Simulation summary

PBEsol predicts that interstitial H atom at the (113) twin interface of TiSi2 (C54) (one impurity atom per 0.72 nm², a being the shortest cell edge and c the longest) (remark: not checked against measurements) has a segregation energy of the most favorable segregation site, with respect to an interstitial site in bulk TiSi2 (negative for binding) of -0.58 eV.